DFT results

elementary step W(OH)Cl4* + * → WOCl4* + H* on W(110)
functional: optB88-vdW//rev-vdW-DF2
remark: the same calculation in rev-vdW-DF2 missed its lab check
intrinsic activation energy of the surface step, from the adsorbed reactant: 0.79 eV